{"formula": "hydroxylated (0001) surface of wurtzite ZnO with 5.6 bridging OH groups per nm²", "case": "surface Zn atom (bonded to 3 O, and to N of the adsorbate; 1.1 Å below the adsorbate-free surface's top heavy atom) beside the adsorbed product of the step O-H* + Ga(NMe2)3 → O-Ga(NMe2)2* + HNMe2, adsorbate coverage of 0.92 per nm²", "xc": "HSE06 ΔSCF on r2SCAN+rVV10 geometries", "remark": "its lab check passed, but had no case like this; the slab has an unscreened polarization field; the slab's own field lowers the top's lines by roughly 0.2 eV against the substrate's; its calibration, in a metal, may not carry over; the product may have lower forms; less sure, as electrons probably drifted into a level that the hole pulls down", "binding energy Eb of the zinc 2p3/2 level with respect to the vacuum level of the surface without adsorbates (calibrated to one measured line) [eV]": 1024.38}